Calculated properties

When La2Ni5Cu12 (space group R-3m, No. 166) is calculated with r²SCAN, the net moment is 0.05 μB per atom.

When Ba2Mg(BO3)2 (space group R-3m, No. 166) is calculated with r²SCAN+rVV10, the net moment is 0.00 μB per atom.